## BaCaPb (Pnma), at 4 GPa
ωB97X results
theoretical energy gap: 3.83 eV

## In₆GaAs₇ (R3), same cell size and shape as In₆GaP₇
DFT-HSE06 results
theoretical energy gap: 1.15 eV

## delafossite copper indium oxide (R3̄m), +2.25% [0001]/[112̄0] shear strain
B3PW91 results
theoretical energy gap: 2.08 eV

## CsTiSe₂ (C2/c)
DFT-r2SCAN results
theoretical energy gap: 0.87 eV